Computed values

HfWSi (space group Pnma)
functional: DFT (r2SCAN)
K_0: 213 GPa

tetragonal Ag₂Pt₃Zn (space group P4/mmm)
functional: PET-OMat-S (machine-learned potential)
K_0: 156 GPa

rhombohedral In₂CO (space group R3̄m)
functional: hybrid DFT (HSE06)
K_0: 141 GPa

Lu3ScB8 (space group P6/mmm)
functional: DFT (PBEsol)
K_0: 190 GPa

tetragonal V₄Ir₆AlIn (space group I4/mmm)
functional: PET-OMat-S (machine-learned potential)
K_0: 230 GPa

InSbSe2 (space group P4/mmm)
functional: MACE-MPA-0 (machine-learned potential)
K_0: 41 GPa

cubic Mg₃CdSe₄ (space group P4̄3m)
functional: PET-OMAD-S (machine-learned potential)
K_0: 47 GPa

tetragonal CsKRb₂Mg₄Bi₄ (space group I4mm)
functional: PET-OMat-S (machine-learned potential)
K_0: 16 GPa

rhombohedral SrMg₂Rh (space group R3m)
functional: DFT (PBEsol)
K_0: 40 GPa

tetragonal WNi₈ (space group I4/mmm)
functional: MACE-MPA-0 (machine-learned potential)
K_0: 211 GPa

rocksalt cadmium oxide
functional: DFT (PBEsol)
K_0: 146 GPa
experiment: bulk modulus 148 GPa (monteponite, isothermal)

CoAuNi (space group I4mm)
functional: PET-OMat-S (machine-learned potential)
K_0: 166 GPa